compound; case; functional; remark; result
H-covered Si(001)-2×1; "band of the Si-H stretch of SiH2 bonded to two Si (the higher in wavenumber of 2 such; one mode per cell) at the reacting site before the step H* + H* → H2(g) (with one atom from each of two neighbouring top atoms that aren't dimerised (SiH-H and GeH-H); each site atom also has an outer H), 2.4 nm² cell"; DFT-PBEsol; "not checked against measurements; rough, from few k-points"; infrared intensity (per cell, summed over both in-plane directions) 71 km/mol
low-cristobalite SiO2(101) (single-silanol coverage: 4.9 nm⁻²); band of the O-H stretch of OH bonded to Si (2 modes per cell) at the reacting site before the step O-H* + Ru(EtCp)(dmpd) → O-Ru(EtCp)* + Hdmpd (dmpd = 2,4-dimethylpentadienyl), 1.6 nm² surface cell; r²SCAN+rVV10; not checked against measurements; infrared intensity (per cell, field normal to the surface) 8.9 km/mol